First-principles data

MoOCp adsorbed on Mo(111) by RPBE//rev-vdW-DF2 (remark: the same calculation in rev-vdW-DF2 missed its lab check) => reaction energy to form it from solid molybdenum and gaseous CH4, H2O and H2 4.28 eV
CH3CC adsorbed on Ru(0001) already carrying 9.8 O adatoms per square nanometre, 1.02 nm² cell by r2SCAN+rVV10//rev-vdW-DF2 (remark: the same calculation in rev-vdW-DF2 missed its lab check on clean surfaces) => formation energy relative to CH4(g) and H2(g) 3.53 eV, E_ads − E_ads(clean surface), positive if weaker 1.07 eV
CH3CHCHCH2 adsorbed on Ir(111) by rev-vdW-DF2 (remark: this method missed its lab check) => formation energy relative to CH4(g) and H2(g) 2.06 eV
nitrogen substituting for oxygen in amorphous indium gallium zinc oxide (In:Ga:Zn = 10:1:1), at an O site originally bonded to Zn at 1.97 Å, In at 2.13 Å, Ga at 2.15 Å, In at 2.21 Å, Fermi level at the conduction band minimum, against ½N2 and ½O2 by DD-PBE0 (remark: a learned potential made the glass; not checked against measurements, and a related check on crystals missed; a single hole may be bound too weakly; one site in one model) => formation energy at charge 0 4.64 eV
N_O in low-density a-InGaZnO4 (5.24 g/cm³), at an O site originally bonded to Ga at 1.84 Å, Ga at 1.84 Å, Zn at 2.04 Å, Fermi level at the conduction band minimum, against ½N2 and ½O2 by HSE (remark: a learned potential made the glass; not checked against measurements, and a related check on crystals missed; one site in one model) => formation energy at charge +1 5.48 eV, formation energy at charge -1 3.93 eV
B2 adsorbate on PtSi(011) with Si termination, indexed with axes b < a < c by RPBE//rev-vdW-DF2 (remark: the same calculation in rev-vdW-DF2 missed its lab check) => formation energy relative to BH3(g) and H2(g) 0.48 eV
CH2C(CH)CH2(ads) on IrAl(110) with Al/Ir termination by rev-vdW-DF2 (remark: this method missed its lab check) => formation energy relative to CH4(g) and H2(g) 4.10 eV
Ta(CH3C(CH2)(CH3)N)(N(CH3)2)3 adsorbed on Al-terminated Al3Ta(110) by RPBE//rev-vdW-DF2 (remark: the same calculation in rev-vdW-DF2 missed its lab check; some starts fell apart, so it may be short-lived) => reaction energy to form it from solid tantalum and gaseous CH4, NH3 and H2 10.33 eV
one added water molecule (whole or as two hydroxyls) in amorphous In-Ga-Zn oxide (In:Ga:Zn = 1:3:2), mean over sites beside voids, Fermi level at the conduction band minimum, against water vapour by r²SCAN (remark: a learned potential made the glass; not checked against measurements, and a related check on crystals missed; without dispersion) => formation energy (charge 0, as two hydroxyls) -1.14 eV, formation energy (charge 0, as a whole molecule) -0.62 eV
an O vacancy near the interface of amorphous HfO2 on amorphous InGaZn4O7, 4.3 Å into the amorphous HfO2 from interface 2, at a site bonded to 4 Hf, Fermi level at the VBM of amorphous InGaZn4O7, against O2 molecules by HSE (remark: one site in one model; not converged with the cell's size; a lower structure may be missing; not checked against measurements) => formation energy of the defect with charge q = +2 -2.29 eV
O_i defect in amorphous In-Ga-Zn oxide, cation ratio In:Ga:Zn = 1:2:1, at a site where it rests at charge 0 as a peroxide ion, with O bonded to Zn at 2.08 Å, Ga at 2.17 Å, In at 2.22 Å, and O bonded to Ga at 2.12 Å, In at 2.18 Å, Fermi level at the conduction band minimum, against ½O2 by r²SCAN (remark: a learned potential made the glass; not checked against measurements, and a related check on crystals missed; one site in one model) => formation energy at charge 0 1.03 eV, formation energy at charge -2 -1.19 eV
CH3CH adsorbate on IrSi(011) with Si termination, indexed with axes b < a < c by r2SCAN+rVV10//rev-vdW-DF2 (remark: the same calculation in rev-vdW-DF2 missed its lab check) => formation energy relative to CH4(g) and H2(g) 1.20 eV
atomic Si adsorbed on Al-terminated θ-CuAl2(001) by optB88-vdW//rev-vdW-DF2 (remark: the same calculation in rev-vdW-DF2 missed its lab check) => formation energy relative to SiH4(g) and H2(g) -0.36 eV
RhH(PF3) adsorbate on Si-terminated RhSi(011) with the MnP structure (lattice axes b < a < c) by optB88-vdW//rev-vdW-DF2 (remark: the same calculation in rev-vdW-DF2 missed its lab check) => reaction energy to form it from solid rhodium and gaseous HF, PH3 and H2 -3.17 eV
CHCHC adsorbed on Rh(111) already carrying 4.0 C adatoms per square nanometre, 1.01 nm² cell by optB88-vdW//rev-vdW-DF2 (remark: the same calculation in rev-vdW-DF2 missed its lab check on clean surfaces; the layer rearranges into a higher form than its reference, and a lower one may exist) => formation energy relative to CH4(g) and H2(g) 3.80 eV, E_ads − E_ads(clean surface), positive if weaker 0.58 eV
nitrogen substituting for oxygen in amorphous indium gallium zinc oxide (In:Ga:Zn = 2:2:1), at an O site originally bonded to In at 2.12 Å, Zn at 2.13 Å, In at 2.19 Å, In at 2.25 Å, Fermi level at the conduction band minimum, against ½N2 and ½O2 by HISS (remark: a learned potential made the glass; not checked against measurements, and a related check on crystals missed; a single hole may be bound too weakly; one site in one model) => formation energy at charge 0 4.84 eV